Computed values

Calculations on AgCs3K2Sb2 (space group R-3m, No. 166) (-4.5% biaxial strain in the (0001) plane) with OFR2 yield a strain energy of 23.93 meV atom⁻¹ and an average of the two in-plane principal stresses (tension taken as positive) of -2.307 GPa.
With PET-OMat-S (machine-learned potential), we obtain for tetragonal Si2Y (+1% biaxial strain in the (001) plane) a strain energy of 0.953 meV atom⁻¹ and an average of the two in-plane principal stresses (tension taken as positive) of 0.715 GPa.